Simulation summary

We ran DFT-r2SCAN on the (22-43) twin boundary in WC-type MoP and found that its largest interstitial void radius, measured to the nearest nucleus is 2.27 Å.